DFT results

amorphous form of InGaZnO4, O atom (bonded to 2 In and 1 Ga; to 3 In and 1 Ga without the defect; 2.68 Å from the defect) at interstitial H (charge -1; as H on metal; nearest metals In at 1.8 Å, In at 1.9 Å, Ga at 3.1 Å, Ga at 3.2 Å and Zn at 3.4 Å) by LAK on r²SCAN geometries (remark: such values missed their lab check; a learned potential made the glass; usually not the lowest form at this charge; includes a lasting rearrangement of the glass) => ¹⁷O QCC (C_Q) 4.79 MHz